Simulation summary

Formula  System  Functional  Remark  Result
Ga_Al near the Al2O3/GaN(0001) interface  amorphous Al2O3 on GaN(000-1) (N face), interface no. 2, 4.9 Å from the interface into the Al2O3, site with 5 O nearest neighbours  DFT-HSE06  one site in one model; one charge is only metastable; includes a wider rearrangement of the stack; this method missed its lab check  defect transition level (0/-1) above EV of GaN 5.24 eV; conduction band minimum of GaN minus the (0/-1) charge transition level -2.03 eV; thermodynamic transition level ε(0/-1) relative to the valence band maximum of amorphous Al2O3 6.17 eV; separation between the amorphous Al2O3 conduction-band edge and the 0/-1 trap level, EC − Et -0.74 eV
N-vacancy defect near the interface between Al2SiO5 and GaN(0001)  interface 2: N-polar GaN(000-1) against Al2SiO5, site 3.5 Å into GaN with 4 Ga neighbours  TASK  one site in one model; a metastable level in HSE06; not converged with the cell's size; an unsure charge correction; the same calculation in HSE06 missed its lab check  defect transition level (+3/+2) above EV of GaN 1.06 eV; defect transition level (+2/+1) above EV of GaN 0.62 eV
near-interface V_Ga for SiO2 on polar-face GaN  interface 1: Ga-polar GaN(0001) against SiO2, site 3.3 Å into GaN with 4 N neighbours  TASK  one site in one model; a metastable level in HSE06; the defect moves or rebonds away from this site; a broken-symmetry spin state; the same calculation in HSE06 missed its lab check  defect transition level (+2/+1) above EV of GaN 0.10 eV
an N vacancy near the interface of Si3N4 on GaN(1-100)  2.5 Å into the amorphous Si3N4 from interface 2, at a site bonded to 3 Si  DFT-HSE06  one site in one model; this method missed its lab check  defect transition level (+1/0) above EV of GaN 3.09 eV; conduction band minimum of GaN minus the (+1/0) charge transition level 0.12 eV; thermodynamic transition level ε(+1/0) relative to the valence band maximum of amorphous Si3N4 2.12 eV; separation between the amorphous Si3N4 conduction-band edge and the +1/0 trap level, EC − Et 2.32 eV
N-vacancy defect near the interface between HfO2 and GaN(0001)  1.5 Å inside GaN from interface 1, HfO2/GaN on the (0001) Ga face  TASK  one site in one model; one charge is only metastable; the same calculation in HSE06 missed its lab check  defect transition level (-1/-2) above EV of GaN 3.59 eV; defect transition level (-1/-3) above EV of GaN 3.48 eV; defect transition level (-2/-3) above EV of GaN 3.38 eV
an Al vacancy near the interface of pseudomorphic Al0.25Ga0.75N on GaN(0001)  1.6 Å into the Al0.25Ga0.75N from interface 1, the Ga face, (0001), of GaN against Al0.25Ga0.75N, at a site bonded to 4 N  DFT-r2SCAN  one site in one model; one charge is only metastable; the defect moves or rebonds away from this site; the same calculation in HSE06 missed its lab check  defect transition level (+4/+3) above EV of GaN -0.30 eV
N vacancy near the interface of pseudomorphic Al0.5Ga0.5N on GaN(0001)  6.0 Å into the Al0.5Ga0.5N from interface 1, the Ga-face (0001) of GaN against Al0.5Ga0.5N, site bonded to 2 Al + 2 Ga  DFT-HSE06  one site in one model; a metastable level; this method missed its lab check  defect transition level (+3/+2) above EV of GaN 0.79 eV; conduction band minimum of GaN minus the (+3/+2) charge transition level 2.43 eV; defect transition level (+3/+2) above EV of Al0.5Ga0.5N 1.02 eV; conduction band minimum of Al0.5Ga0.5N minus the (+3/+2) charge transition level 3.13 eV; defect transition level (+2/+1) above EV of GaN 0.60 eV; conduction band minimum of GaN minus the (+2/+1) charge transition level 2.61 eV